Calculated properties

When Si• with Ge, O and Si back bonds near the interface of HfO₂/SiO₂ on Si₀.₅Ge₀.₅(001) coherently strained to Si (0.4 Å into the Si0.5Ge0.5 from interface 4, the lower (001) face of Si0.5Ge0.5 against SiO2, total charge +1, reaction: Si-H → bare Si + H in a nearby bond) is calculated with r2SCAN (remark: one path at one site in one model; the same calculation in HSE06 missed its lab check), the reverse activation energy is 0.87 eV.
When an O vacancy near the interface of ZrO₂/SiO₂ on Si(001) (2.7 Å into amorphous SiO₂ from interface 3 (second SiO₂/ZrO₂ interface), site bonded to 1 Si and 1 Zr) is calculated with HSE06 (remark: one site in one model; this method missed its lab check), the isotropic hyperfine coupling constant A_iso of the 29Si nucleus with the most spin density, charge state +1 is -677.6 MHz.
We ran r2SCAN on an In atom (with a share of the trapped electrons; neighbours O at 2.10, 2.16, 2.17, 2.23 and 2.36 Å; nearest metal In at 3.21 Å; 2.29 Å from the defect) at an O vacancy (charge 0; the missing O was bonded to 4 In; nearest metals In at 1.7 Å, In at 2.3 Å, In at 2.6 Å, In at 2.7 Å and Ga at 2.9 Å) in amorphous InGaO_x (In/Ga = 3/1) (remark: a learned potential made the glass; it may ionize in a larger cell) and found that its Δn_s in the atomic sphere relative to the same atom without the defect is 0.05.
When substitutional phosphorus on the sulfur site in ordered GeSe₀.₇₅S₀.₂₅ in P1̄ (ordered alloy) is calculated with r2SCAN+rVV10, the P–Ge nearest-neighbour bond length for charge -1 is 2.44 Å and the off-centre displacement of the P atom at charge -1 is 0.15 Å.
When the anatase polymorph of TiO₂ doped substitutionally with 1 Nd (for Ti) and interstitially with 1 H per 16 formula units (lowest-energy config. found, stress = 0, SG Pm, ideal anatase axes a ≤ b) is calculated with PBEsol (remark: the same calculation in r2SCAN+rVV10 missed its lab check), the frequency of the a-polarised soft phonon is 57 cm^-1, the polar soft-mode frequency ω_SM along b is 124 cm^-1, the soft-mode wavenumber along c is 274 cm^-1, the soft-mode fraction of the ionic dielectric tensor component ε_ion,aa is 0.16, the Δε_soft/ε_ion along b is 0.12 and the soft-mode share of the c-axis lattice permittivity is 0.11.
When the band of the rock of CH3 bonded to C (mixed with the C-C stretch of CH3 bonded to C; the 3rd highest in wavenumber of 3 such; 2 modes per cell) at the reacting site before the step O-SiH2(NHtBu)* + H2O → O-SiH2(OH)* + tBuNH2 (earlier: SiH2(NHtBu)2 binds at O-H and loses NHtBu as tBuNH2) on amorphous InGaZnO₄ with 6.9 OH/nm² (1.2 nm² per periodic cell) is calculated with r2SCAN+rVV10 (remark: such values missed their lab check in r2SCAN+rVV10; one small patch, and a learned potential made the glass), the intensity-weighted band center in the harmonic approximation is 939 cm^-1 and the ν̃_harm with H replaced by ²H is 754 cm^-1.
When a Ta atom (bonded to 5 N, and to F of the surface) of intact adsorbed Ta(NMe2)5 on silicon (100) surface in the 2×1 reconstruction with one fluorine atom bonded to each dimer atom (at a coverage of 0.85/nm²) is calculated with PBEsol ΔSCF on r2SCAN+rVV10 geometries (remark: not checked against measurements; at best metastable, as a reacted form is lower; less sure for a transition metal in a compound), the ΔBE of Ta 4f7/2 vs. 5-fold N-coordinated Ta in gas-phase Ta(N(CH3)2)5 is 1.38 eV.
When an N vacancy with added F near the interface of Si₃N₄ on the polar faces of GaN (1.5 Å deep in a-Si₃N₄ on Ga-face GaN (0001), interface 1) is calculated with HSE06 (remark: one site in one model; the defect moves or rebonds away from this site; this method missed its lab check), the (+2/0) charge transition level above the VBM of GaN is 1.54 eV.
We ran RPBE on He migration by the interstitial mechanism in Nb in Im-3m (path: the lowest for long-range travel) (remark: an unconfirmed saddle) and found that its migration barrier E_m is 0.08 eV.
When osmium impurity atoms dissolved in niobium(IV) carbide in Fm3̄m (chemical potentials bounded by the elemental phases or spontaneous vacancy formation, competing compounds not considered) is calculated with optB86b-vdW on r2SCAN geometries (remark: the same calculation in r2SCAN missed its lab check; this route is in doubt), the equilibrium E_a for Nb-vacancy-assisted diffusion from the ground-state site, Nb-rich is 7.65 eV, the equilibrium activation energy Q for diffusion via C vacancies in the Nb-rich limit, measured from its lowest-energy site is 5.69 eV, the equilibrium activation energy Q for diffusion via Nb vacancies in the C-rich limit, measured from its lowest-energy site is 7.52 eV and the equilibrium E_a for C-vacancy-assisted diffusion from the ground-state site, C-rich is 6.06 eV.
When In_2 on single-layer MoTe₂ (most stable configuration found, no reaction with the surface) is calculated with r2SCAN+rVV10 (remark: this method missed its lab check), the energy gain per atom on clustering of isolated adatoms (positive if clustering is favorable) is 0.10 eV, the energy required to detach a single atom from the cluster onto the bare surface as an isolated adatom is 0.20 eV and the cohesive energy per atom of the adsorbed cluster, including its bonding to the surface, vs. free atoms (positive = bound) is 1.41 eV.
When the reaction Ge-H* + SiH2Cl2 → Ge-Cl* + SiH3Cl (ligand's swap with surface hydrogen) on Ge(100)-(2×1), with one H on each dimer atom (1.28 nm² cell) is calculated with r2SCAN+rVV10, the r(Ge-Cl), bond formed, in the product geometry is 2.19 Å.
We ran rev-vdW-DF2 on the band of the Si-N stretch of N bonded to three Ga and Si (mixed with the symmetric Ga-N stretch of N bonded to three Ga and Si; one mode per cell) at the reacting site after the step SiMe3(NMe2) → SiMe3* + NMe2* on clean GaN(101̄0) slab (1.0 nm² per periodic cell) (remark: the product may have lower forms) and found that its harmonic frequency ω is 734 cm^-1.
When thermal ALD of CuAl2 on Al/Cu-terminated θ-CuAl2(101) from [CuI]3, then Al(N(CH3)2)3, then H2 (doses: 10 Pa for 2 s then 100 Pa for 10 s then 100 Pa for 10 s, with 5 s purges) is calculated with a mean-field microkinetic model on rev-vdW-DF2 (worse than guessing on published processes) (remark: this model missed its lab check; growth may be false or begin too cold, as the functionals may put it too far downhill; growth from the precursor alone may be false; saturation is unsure, as dense layers rebuild the surface; by-products leave only because the model's crowding weakens their binding; unlimited, CVD-like growth from an endless supply of gas, off the film's composition), the net Al deposition per ALD cycle at 300 °C is 220 atoms/nm², the net Cu deposition per ALD cycle at 300 °C is 44000 atoms/nm², the net Al deposition per ALD cycle at 400 °C is 15000 atoms/nm² and the net Cu deposition per ALD cycle at 400 °C is 150000 atoms/nm².
When Mn on Hf's site in HfSiO4 in I41/amd (charge -1, spin 2, about C2v symmetry, nucleus: Hf with 8 O at 2.01 to 2.28 Å, 3.64 Å from the atom with the most spin, mean of 2 alike) is calculated with r2SCAN on HSE06 geometries (remark: hardly checked against measurements for such a metal; the isotropic part lacks core polarization), the isotropic hyperfine coupling constant of ¹⁷⁷Hf is 0.56 MHz and the ¹⁷⁷Hf dipolar HFC A_dip (A∥ = A_iso + 2A_dip) is 0.12 MHz.
When hydrogen in an interstitial position adjacent to the silicon vacancy in zinc-blende Si₀.₅Ge₀.₅ in F4̄3m (ordered-alloy cell, N↑ − N↓ equivalent to 2 μB with defect charge -1 and 1 μB with defect charge -2) is calculated with HSE06 (remark: the spin is unsure; from an extrapolated curve; such barriers missed their lab check, and real ones can be far lower), the classical activation energy for electron capture at charge -1, from the CC diagram is 0.02 eV and the classical hole capture barrier at charge -2 from the configuration coordinate diagram is 1.18 eV.
We ran HSE06 on substitutional tin on the aluminum site in alpha-aluminium oxide in R3̄c (spin magnetic moments of 0 and 1 μB in charge states +1 and 0, respectively) (remark: one charge is never the lowest (negative U); such values missed their lab check) and found that its emission FWHM at 0 K for hole capture in charge state 0 is 0.73 eV.
When parallel-aligned 2L GaSe under interlayer sliding from AbbA-BccB to AbbA-CaaC stacking (8 GPa out-of-plane compression, bottom-to-top site notation, anions capitalized) is calculated with optB86b-vdW (remark: not checked against measurements), the in-plane lattice parameter a constrained to the monolayer value is 3.773 Å, the Δ(V_vac,top − V_vac,bottom) is 123.7 mV, the 2D switchable OOP polarization (half the absolute change in dipole moment per area) is 0.548 pC/m, the 2D stiffness coefficient C11 of a single layer is 73.6 N/m and the 2D stiffness coefficient C12 of a single layer is 16.7 N/m.
We ran HSE06 on substitutional silicon on the hafnium site adjacent to substitutional silicon on the hafnium site in o-hafnium dioxide in Pca2₁ (charge +1, spin 1/2, about C1 symmetry, nucleus: O with 1 Si at 1.76 Å and 2 Hf at 2.17 to 2.29 Å, 2.23 Å from the atom with the most spin) (remark: a lower, rearranged state exists; the electron may be partly the host's own) and found that its oxygen-17 hyperfine interaction tensor eigenvalue closest to zero is -4.80 MHz, its intermediate-magnitude principal value of the ¹⁷O hyperfine tensor is -5.20 MHz, its principal component of A(¹⁷O) with the largest absolute value is -118 MHz and its core spin-polarisation contribution to A_iso(¹⁷O) is 31.8 MHz.
When gaseous Si(iBu)F2 (name: difluoro(isobutyl)silicon) is calculated with G0W0@ωB97X-D3(BJ)//ωB97X-D3(BJ) (remark: not checked against measurements), the binding energy of the occupied level numbered 13 from the HOMO, degenerate sets counted once is 16.1 eV, the binding energy of the occupied level numbered 14 from the HOMO, degenerate sets counted once is 16.2 eV, the binding energy of the occupied level numbered 15 from the HOMO, degenerate sets counted once is 16.6 eV, the binding energy of the occupied level numbered 16 from the HOMO, degenerate sets counted once is 17.1 eV, the binding energy of the occupied level numbered 17 from the HOMO, degenerate sets counted once is 17.3 eV and the binding energy of the occupied level numbered 18 from the HOMO, degenerate sets counted once is 18.6 eV.
We ran B3LYP-D4/C-PCM on the third intermediate in the aqueous cleavage of the W-O bond of WO2(OH)-OWO2OH (a cluster model of WO3) by HF2⁻ (4 further explicit waters, etchant at 1 mol/L, a path on which the metal first binds the new group; at this point: with the bond whole and a new group other than water on the metal) and found that its W–O distance to the leaving group is 2.307 Å.
When an In atom (with a share of the trapped electrons; neighbours O at 2.07, 2.18, 2.34 and 2.47 Å; nearest metal Ga at 2.64 Å; 1.81 Å from the defect) at an O vacancy (charge 0; the missing O was bonded to 1 In, 1 Ga and 1 Zn; nearest metals Ga at 1.5 Å, In at 1.8 Å, Zn at 2.5 Å, Ga at 3.3 Å and Ga at 3.5 Å) in amorphous mixed oxide of indium, gallium and zinc in the atomic proportions 1:4:1 is calculated with LAK ΔSCF on r2SCAN geometries (remark: not checked against measurements; a learned potential made the glass), the In 3d XPS binding energy shift vs. the mean over In atoms in the defect-free film is -0.45 eV.
When wurtzite GaN with Li on 8.33% of the cation sites and Si on 16.7% of the cation sites (stress-free, one quasi-random Ga36Si8Li4N48 cell, lowest unconstrained path found for polarization reversal in 48 formula units) is calculated with r2SCAN+rVV10, the volume per cation site (TS) is 22.29 Å3, the (c/a)_TS is 1.651 and the calculated energy band gap (at the transition state) is 1.33 eV.
When an O atom (bonded to 1 In and 3 Zn; 3.54 Å from the defect) at an O vacancy (charge +2; the missing O was bonded to 1 Ga and 3 Zn; nearest metals Ga at 1.8 Å, Zn at 2.0 Å, Zn at 2.3 Å, Zn at 2.5 Å and Ga at 2.9 Å) in amorphous In-Ga-Zn oxide (In:Ga:Zn = 1:1:4) is calculated with r2SCAN (remark: not checked against measurements; a learned potential made the glass; without the cell's charged background, about 0.2 eV higher per unit of positive charge; with the core hole its sign may differ), the ΔE_B(O 1s, initial state) with respect to the pristine-film O average is 0.21 eV and the initial-state ΔBE(O 1s) vs. the same atom without the defect is -0.04 eV.